1. trigonal Sc3Si5 (space group #157), gallium atom occupying a silicon lattice site (Ga_{Si}) (6-fold site), 1 in 15: HSEsol density of states N(E) averaged over approximately EF ± 0.4 eV 0.270 states/eV per atom
2. In3Ga5Sb8 (space group Pmm2), neutral Sb vacancy (site 1 of 6), 32-atom cell: r²SCAN average displacement of first-nearest-neighbor atoms away from the defect site -0.154 Å, greatest distance moved by any host atom 0.718 Å
3. monoclinic V2W5 (space group #12): MACE-MPA-0 (machine-learned potential) bulk modulus K 322 GPa
4. rhombohedral Zn7S6Te (space group #160): r²SCAN calculated largest eigenvalue gap in the neighborhood of the Fermi level 0.638 eV, calculated electronic gap between occupied and empty levels 0.638 eV
5. CoNi2Cu5 (space group R3m), (11-20) surface, 6.2 Å film: r²SCAN work function φ 4.43 eV
6. ScZr4N5, (110) film, about 10 Å thick ({210} on the underlying cubic axes), with P for the outermost N: r²SCAN density of states N(E) averaged over approximately EF ± 0.2 eV 0.345 states/eV per atom
7. cubic Ba2LaFeO6 (space group #225), neutral vacancy on the barium sublattice (V_{Ba}), 30-atom cell, from the pure elements: GGA-PBEsol (remark: not the ground state) E_f 8.15 eV
8. thortveitite-type scandium pyrogermanate, copper atom occupying a germanium lattice site (Cu_{Ge}), 1 in 8: GGA-PBEsol total magnetization of the cell 1 μ_B, maximum local spin moment 0.327 μ_B